Computed values

We ran r2SCAN on Ba8PdAu4 (R-3m) and found that its electrons per atom (filled shells, Ba 5p) is 6.0, its band centre from the Fermi level (filled shells, Ba 5p) is -14.47 eV, its electrons per atom (filled shells, Pd 4d) is 9.7, its band centre from the Fermi level (filled shells, Pd 4d) is -2.69 eV, its electrons per atom (filled shells, Au 5d) is 9.8 and its band centre from the Fermi level (filled shells, Au 5d) is -4.88 eV.

When AlH3 (Fd-3m) is calculated with r2SCAN, the electrons per atom (filled shells, Al 3p) is 1.6, the band centre from the valence band top (filled shells, Al 3p) is -3.68 eV, the electrons per atom (filled shells, H 1s) is 1.2 and the band centre from the valence band top (filled shells, H 1s) is -3.26 eV.

When KPtSn3 (I4mm, No. 107) is calculated with r2SCAN, the electrons per atom (filled shells, Sn 5p) is 2.6 and the band centre from the Fermi level (filled shells, Sn 5p) is -2.86 eV.

We ran r2SCAN on Y2PdGa2 (C2/m, No. 12) and found that its electrons per atom (filled shells, Ga 4p) is 2.4 and its band centre from the Fermi level (filled shells, Ga 4p) is -1.99 eV.